GeS on SnSe2 by HSE06 with r2SCAN's spin-orbit shift -> calculated lower sheet's gap 1.45 eV, calculated upper sheet's gap 2.38 eV